With r²SCAN ΔSCF on r²SCAN+rVV10 geometries, we obtain for a P atom (bonded to 3 H, and to W of the surface) of intact adsorbed PH3 on pristine W(110) (coverage 0.88 per nm²) (remark: its lab check passed, but had no case like this; at best metastable, as a reacted form is lower) a P 2p3/2 core-level binding energy relative to EF (calibrated against one experimental peak) of 130.64 eV. With r²SCAN ΔSCF on r²SCAN+rVV10 geometries, we obtain for a P atom (bonded to 3 H, and to 2 Co of the surface) of intact adsorbed PH3 on bare Co(0001) (coverage 1.19 per nm²) (remark: its lab check passed, but had no case like this; at best metastable, as a reacted form is lower) a P 2p3/2 core-level binding energy relative to EF (calibrated against one experimental peak) of 130.33 eV.